{"compound": "monoclinic ScCuSSe (110)", "space_group": "C2/m, No. 12", "system": "film thickness 10.7 Å", "method": "TASK", "CBM depth below vacuum [eV]": 3.6}
{"compound": "tetragonal Na5HCl4 (100)", "space_group": "I4/mmm, No. 139", "system": "film thickness 3.9 Å", "method": "HISS", "CBM depth below vacuum [eV]": 1.5}
{"compound": "Li2RaGeSe4", "space_group": "I-42m", "system": "(100) surface, 10.5 Å film", "method": "DFT (r2SCAN)", "CBM depth below vacuum [eV]": 3.9}
{"compound": "triclinic ordered In0.5Al0.5Se (100)", "space_group": "P-1, No. 2", "system": "film thickness 4.9 Å", "method": "WC", "CBM depth below vacuum [eV]": 3.5}
{"compound": "monoclinic ordered Mg0.5Cd0.5S0.25Te0.75 (010)", "space_group": "Cm, No. 8", "system": "film thickness 6.7 Å", "method": "DFT (r2SCAN)", "CBM depth below vacuum [eV]": 3.4}
{"compound": "CdZnO2", "space_group": "Pna21", "system": "(010) surface, 10.3 Å film", "method": "DFT (LDA)", "CBM depth below vacuum [eV]": 5.5}
{"compound": "orthorhombic Ag2S3 (100)", "space_group": "Fdd2, No. 43", "system": "film thickness 12.0 Å", "method": "DFT (LDA)", "CBM depth below vacuum [eV]": 4.7}
{"compound": "CdSe", "space_group": "P42/mnm", "system": "(001) surface, 10.8 Å film", "method": "DFT (LDA)", "CBM depth below vacuum [eV]": 4.8, "measured": "CdSe (P63mc): electron affinity = 4.95 eV (approximate value)"}
{"compound": "trigonal LiLuSTe (11-20)", "space_group": "P3m1, No. 156", "system": "film thickness 10.2 Å", "method": "AM05", "CBM depth below vacuum [eV]": 2.9}
{"compound": "orthorhombic Ca3CrN3 (001)", "space_group": "Cmcm, No. 63", "system": "film thickness 7.5 Å", "method": "r²SCAN+rVV10", "CBM depth below vacuum [eV]": 2.8}
{"compound": "orthorhombic BaCaZnAs2 (110)", "space_group": "Cmc2_1, No. 36", "system": "film thickness 8.4 Å", "method": "hybrid DFT (HSE06)", "CBM depth below vacuum [eV]": 1.7}
{"compound": "tetragonal Sr2Sb2Te (100)", "space_group": "I4/mmm, No. 139", "system": "film thickness 4.3 Å", "method": "DFT-PBEsol", "CBM depth below vacuum [eV]": 3.3}